DFT results

Ga$_{2}$PdPtTi$_{2}$ (space group P$\bar{6}$m2, No. 187), Al$_{\mathrm{Ga}}$ defect (next to 3 Pd, 2 Pt and 6 Ti), 1 in every 12 substituted / HSE06 hybrid DFT / DOS within ~0.4 eV of E$_{F}$ 0.455 states/eV per atom